cubic MnGa2O4 [Fd-3m], uniaxial strain ∥ [110]: -1.5% | DFT (PBEsol) | ρ_calc: 5.750 g cm⁻³ | mean nearest-neighbor separation: 2.000 Å | minimum distance from Mn to its nearest neighbors: 2.010 Å | distance from Mn to its farthest first-shell neighbor: 2.013 Å | mean transverse strain ε_trans: 0.500 %
hexagonal ReVS2Se2 [P-6m2] | rev-vdW-DF2 | ρ_calc: 6.741 g cm⁻³ | mean nearest-neighbor separation: 2.441 Å | unit-cell edge length a: 3.281 Å | cell parameter along the c axis: 12.14 Å | ⟨d⟩ from the Re site to its 6 NNs: 2.404 Å
trigonal MgCuZn2O4 [P3m1] | DFT (PBEsol) | ρ_calc: 5.015 g cm⁻³ | mean nearest-neighbor separation: 1.957 Å | unit-cell edge length a: 3.241 Å | cell parameter along the c axis: 10.29 Å | ⟨d⟩ from the Cu site to its 4 NNs: 1.960 Å
trigonal ordered HgSe0.5Te0.5 [P3m1] | DFT (PBEsol) | ρ_calc: 7.967 g cm⁻³ | mean nearest-neighbor separation: 2.699 Å | unit-cell edge length a: 4.470 Å | cell parameter along the c axis: 7.321 Å | ⟨d⟩ from the Hg site to its 4 NNs: 2.742 Å
MgCdTe2 [P3m1] | DFT (PBEsol) | ρ_calc: 4.810 g cm⁻³ | mean nearest-neighbor separation: 2.796 Å | unit-cell edge length a: 4.575 Å | cell parameter along the c axis: 7.463 Å | ⟨d⟩ from the Te site to its 4 NNs: 2.801 Å
YGaN2 [R-3m] | DFT (PBEsol) | ρ_calc: 6.564 g cm⁻³ | mean nearest-neighbor separation: 2.249 Å | unit-cell edge length a: 3.277 Å | cell parameter along the c axis: 15.23 Å | ⟨d⟩ from the Ga site to its 6 NNs: 2.218 Å
Co3PtTe4 [P2/m] | DFT (PBE) | ρ_calc: 9.704 g cm⁻³ | mean nearest-neighbor separation: 2.626 Å | unit-cell edge length a: 5.393 Å | unit-cell parameter b: 3.992 Å | cell parameter along the c axis: 7.016 Å | β (conventional cell): 91.46 degrees
NiCu [R-3m] | DFT (PBE) | ρ_calc: 8.915 g cm⁻³ | mean nearest-neighbor separation: 2.498 Å | unit-cell edge length a: 2.522 Å | cell parameter along the c axis: 24.80 Å | ⟨d⟩ from the Ni site to its 12 NNs: 2.513 Å